DFT results

| Formula | Symmetry | Method | Remark | Formation energy from the elements [eV/atom] |
|---|---|---|---|---|
| ScBi2GaO6 | R3 | PBEsol | doubtful: it includes the strain energy of another functional's geometry | -2.0 |
| GeSn3S7Se | P3m1 | LDA | doubtful: it includes the strain energy of another functional's geometry | -0.4 |